According to transition-state theory on rev-vdW-DF2//r2SCAN+rVV10 (no better than guessing on published processes), the initial uptake of MoCl5 with no inhibitor on bare Ta(110) surface relative to amorphous SiO2 with 4.1 OH nm⁻² (10 Pa precursor partial pressure) (remark: this method missed its lab check on sticking probabilities; first steps on ideal surfaces, not a film's selectivity; one patch of a glass that a learned potential made; the slab has a lower form; this approach missed its lab check on selectivity; uptake on SiO2 may be too low; uptake on Ta(110) may be too high) has a log10 of the uptake rate on Ta(110) over that on SiO2 (250 °C) of 2.0, a log10 of the uptake rate on Ta(110) over that on SiO2 (400 °C) of 2.5 and a log10 of the uptake rate on Ta(110) over that on SiO2 (550 °C) of 2.8.